amorphous multicomponent oxide with In, Ga and Zn cations in a mole ratio of 1:3:2, Zn atom (neighbours O at 1.95, 1.95, 2.17, 2.17 and 2.21 Å; nearest metal Ga at 2.94 Å), no defects, quench #2 by r2SCAN ΔSCF (remark: not checked against measurements; a learned potential made the glass) => core-level Zn 2p binding-energy shift (relative to its element's mean in the defect-free film) 0.12 eV
amorphous In-Zn oxide (In:Zn = 1:1), Zn atom (neighbours O at 1.96, 1.97, 1.97 and 1.98 Å; nearest metal In at 2.94 Å; 2.2 Å from the defect) at an O vacancy (charge +2; the missing O was bonded to 2 In and 1 Zn; nearest metals In at 2.1 Å, Zn at 2.2 Å, In at 2.3 Å, Zn at 2.9 Å and In at 2.9 Å) by HSE06 ΔSCF on r2SCAN geometries (remark: not checked against measurements; a learned potential made the glass; without the cell's charged background, about 0.2 eV higher per unit of positive charge) => core-level Zn 2p binding-energy shift (relative to its element's mean in the defect-free film) 0.22 eV
amorphous phase of InGaZnO4 (3 K/ps quench), Zn atom (neighbours O at 1.98, 2.02, 2.04, 2.06 and 2.25 Å; nearest metal Ga at 2.95 Å), no defects, quench #7 by HSE06 ΔSCF on r2SCAN geometries (remark: not checked against measurements; a learned potential made the glass) => core-level Zn 2p binding-energy shift (relative to its element's mean in the defect-free film) -0.02 eV
amorphous In-Ga-Zn oxide (In:Ga:Zn = 2:2:1), Zn atom (neighbours O at 1.97, 2.00, 2.02 and 2.04 Å; nearest metal Ga at 3.03 Å), defect-free, quenched sample 5 by HSE06 ΔSCF on r2SCAN geometries (remark: not checked against measurements; a learned potential made the glass) => core-level Zn 2p binding-energy shift (relative to its element's mean in the defect-free film) 0.13 eV